DFT results

According to LDA, monolayer WS2 on monolayer MoS2 at 0° twist with AbA BcB stacking (sites lettered from the bottom, anions in capitals, strained to a common lattice, doped by two symmetric gates, carriers at 300 K, atoms held fixed, steps are vacuum above minus below, each extrapolated to the plane midway between the outermost atoms) (remark: the same calculation in r2SCAN+rVV10 missed its lab check) has a potential step at a hole density of 3×10¹³ cm⁻² of -2.2 mV, a potential step at a hole density of 1×10¹³ cm⁻² of -26.3 mV, a potential step at a hole density of 0.3×10¹³ cm⁻² of -35.7 mV, a potential jump at n = p = 0 of -39.9 mV, an electrostatic potential jump at a sheet electron density of 0.3×10¹³ cm⁻² of -24.9 mV and an electrostatic potential jump at a sheet electron density of 1×10¹³ cm⁻² of 6.7 mV.

At the r2SCAN+rVV10 level, an AbA BcB-stacked WSe2 bilayer at 0° twist (bottom-up stacking notation, uppercase anions, clamped-ion calculation with symmetric dual-gate doping and 300 K carriers, vacuum potentials extrapolated to the plane halfway between the outermost atoms and taken as top minus bottom) (remark: this method missed its lab check) shows a potential step at a hole density of 3×10¹³ cm⁻² of -26.5 mV, a potential step at a hole density of 1×10¹³ cm⁻² of -40.2 mV, a potential step at a hole density of 0.3×10¹³ cm⁻² of -45.5 mV, a potential jump at n = p = 0 of -47.9 mV, an electrostatic potential jump at a sheet electron density of 0.3×10¹³ cm⁻² of -40.9 mV and an electrostatic potential jump at a sheet electron density of 1×10¹³ cm⁻² of -29.8 mV.

At the rev-vdW-DF2 level, a 3-layer stack of BN in Ab Bc Ca stacking (sites lettered from the bottom, anions in capitals, doped by two symmetric gates, carriers at 300 K, atoms held fixed, steps are vacuum above minus below, each extrapolated to the plane midway between the outermost atoms) (remark: the same calculation in r2SCAN+rVV10 missed its lab check) shows a potential step at a hole density of 3×10¹³ cm⁻² of 22.7 mV, a potential step at a hole density of 1×10¹³ cm⁻² of 109.6 mV, a potential step at a hole density of 0.3×10¹³ cm⁻² of 216.3 mV and a potential jump at n = p = 0 of 273.9 mV.

According to rev-vdW-DF2, 3-layer H-phase MoTe2 with the stacking sequence AbA-CaC-AbA (bottom-up stacking notation, uppercase anions, clamped-ion calculation with symmetric dual-gate doping and 300 K carriers, vacuum potentials extrapolated to the plane halfway between the outermost atoms and taken as top minus bottom) (remark: the same calculation in r2SCAN+rVV10 missed its lab check) has a potential step at a hole density of 3×10¹³ cm⁻² of 0.0 mV, a potential step at a hole density of 1×10¹³ cm⁻² of 0.0 mV, a potential step at a hole density of 0.3×10¹³ cm⁻² of 0.0 mV, a potential jump at n = p = 0 of 0.0 mV, an electrostatic potential jump at a sheet electron density of 0.3×10¹³ cm⁻² of 0.0 mV and an electrostatic potential jump at a sheet electron density of 1×10¹³ cm⁻² of 0.0 mV.